First-principles data

With DFT (PBEsol), we obtain for hexagonal NiSe [P63/mmc] (-2% biaxial strain in the (0001) plane) a lattice constant a of 3.579 Å, a lattice constant c of 5.217 Å, a density of 7.898 g/cm³, a mean distance to the nearest neighbour of 2.444 Å, a shortest distance from Se to its first shell of neighbours of 2.444 Å and a longest distance from Se to its first shell of neighbours of 2.444 Å. Measurements on unstrained NiSe (NiAs type (β), P63/mmc) find a = 3.661, c = 5.356 Å (293 K, Ni-rich phase boundary, cooled from 550 °C, X-ray powder diffraction). Measurements on unstrained NiSe (hexagonal, P63/mmc) find a density of 7.2 g/cm³ (298 K).

Calculations on B4EuMn11Nd2 [No. 191] with PBE+U yield a lattice constant a of 5.320 Å and a lattice constant c of 10.02 Å.

Calculations on CoHoZn4 [No. 51] with DFT (PBE) yield a lattice constant a of 7.433 Å, a lattice constant b of 3.978 Å and a lattice constant c of 6.707 Å.

Calculations on CaZn3O4 [Amm2] (+2% biaxial strain in the (010) plane) with DFT (r2SCAN) yield a lattice constant a of 3.449 Å, a lattice constant b of 7.679 Å, a lattice constant c of 8.421 Å, a density of 4.469 g/cm³, a mean distance to the nearest neighbour of 2.002 Å and a shortest distance from O to its first shell of neighbours of 1.952 Å.